Calculated properties

Within PET-OMat-S (machine-learned potential), iron phosphate-II (-1% isotropic strain within the (001) plane) is found to have a total energy per atom referenced to zero strain of 1.865 meV per atom and an average in-plane stress (tensile positive) of -2.684 GPa.
Within PBE, the indium gallium antimonide In₃GaSb₄ [R3m] (+1.5% uniaxial deformation along [0001]) is found to have a total energy per atom referenced to zero strain of 1.485 meV per atom and a uniaxial stress σ (positive in tension) of 0.942 GPa.
wurtzite zinc oxide [P6₃mc] (-1.5% uniaxial deformation along [0001]) was studied in rigid-ion Morse (force field), where its total energy per atom referenced to zero strain equals 0.714 meV per atom and its uniaxial stress σ (positive in tension) equals -1.270 GPa.
Within optB88-vdW, the rubidium lithium tantalum oxide RbLiTa₂O₆ [Pmm2] (+1% uniaxial deformation along [100]) is found to have a total energy per atom referenced to zero strain of 1.308 meV per atom and a uniaxial stress σ (positive in tension) of 3.257 GPa.
zinc-blende ZnS [F4̄3m] (+1% isotropic strain within the (001) plane) was studied in PBE, where its total energy per atom referenced to zero strain equals 1.095 meV per atom and its average in-plane stress (tensile positive) equals 0.850 GPa.
Within PET-OMat-S+D3(BJ) (machine-learned potential), the magnesium zinc oxide MgZnO₂ [R3̄m] (-2.25% [0001] uniaxial strain, lateral dimensions fixed) is found to have a total energy per atom referenced to zero strain of 4.882 meV per atom and a uniaxial stress σ (positive in tension) of -7.244 GPa.
portlandite CaH₂O₂ (-1.5% isotropic strain within the (0001) plane) was studied in PET-OMat-S+D3(BJ) (machine-learned potential), where its total energy per atom referenced to zero strain equals 1.928 meV per atom and its average in-plane stress (tensile positive) equals -2.005 GPa.
the Mn-Co compound MnCo₇ [P4/mmm] (-1.2% isotropic strain within the (001) plane) was studied in MEAM (force field), where its total energy per atom referenced to zero strain equals 2.540 meV per atom and its average in-plane stress (tensile positive) equals -3.078 GPa.
TiO₂ (titanium dioxide) [Fd3̄m] ((001) plane strained biaxially by +2.4%, remaining dimensions unchanged) was studied in PBEsol, where its total energy per atom referenced to zero strain equals 15.70 meV per atom and its average in-plane stress (tensile positive) equals 4.375 GPa.
Within PET-OMAD-S (machine-learned potential), Cd₃SeTe₂ [C2] (+3% isotropic strain within the (001) plane) is found to have a total energy per atom referenced to zero strain of 8.339 meV per atom and an average in-plane stress (tensile positive) of 1.502 GPa.
the Mo-Co compound MoCo₂ [Fd3̄m] (-0.75% uniaxial deformation along [001]) was studied in MACE-MPA-0 (machine-learned potential), where its total energy per atom referenced to zero strain equals 0.481 meV per atom and its uniaxial stress σ (positive in tension) equals -1.705 GPa.
NbCrAlC [P-6m2] (+2.4% biaxial strain in the (11-20) plane, other dimensions held) was studied in PET-OMAD-S (machine-learned potential), where its total energy per atom referenced to zero strain equals 17.24 meV per atom and its average in-plane stress (tensile positive) equals 8.633 GPa.